Q: What does the study of a defect (r2SCAN+rVV10, against HSE06's band edges) give for F_i in Ga2Se5 (C2/m)?
A: The defect formation energy at mid-gap under the most favorable growth conditions is 0.60 eV and the interstitial formation energy at mid-gap (elemental reference) is -2.75 eV.

Q: What does the study of a defect (r2SCAN+rVV10, against HSE06's band edges) give for Rh_Sn in ordered CdSn0.5Si0.5As2 (I-4)?
A: The defect formation energy at mid-gap under the most favorable growth conditions is 2.42 eV and the E_form (lowest-energy defect site, midgap EF, growth conditions favouring the defect) is 2.42 eV.

Q: What does the study of a defect (r2SCAN, against HSE06's band edges, with one trapped carrier's self-interaction removed) give for Mg_i in CeNBr (P4/nmm)?
A: The defect formation energy at mid-gap under the most favorable growth conditions is -0.11 eV and the interstitial formation energy at mid-gap (elemental reference) is -1.01 eV.

Q: What does the study of a defect (r2SCAN, against HSE06's band edges) give for He_i in 14H-SiC?
A: The defect formation energy at mid-gap under the most favorable growth conditions is 2.50 eV and the interstitial formation energy at mid-gap (elemental reference) is 2.50 eV.